Calculated properties

The band of the symmetric C-H stretch of CH3 bonded to C (mixed with the symmetric C-H stretch of CH2 bonded to two C; one mode per cell) at the reacting site after the step O-H* + Si(nPr)Cl3 → O-Si(nPr)Cl2* + HCl on hydroxylated monoclinic HfO2(-111), with 2.3 terminal OH and 2.3 bridging OH per nm² (1.3 nm² cell) was studied in rev-vdW-DF2 (remark: the product may have lower forms), where its average length of the stretching bonds equals 1.102 angstrom.